{"formula": "MgZn5GeO8", "sg": "Immm", "xc": "HSE06", "remark": "doubtful: it includes the strain energy of another functional's geometry", "energy of mixing from Mg6GeO8 and Zn6GeO8 in the Fm-3m structure [meV/atom]": -0.713}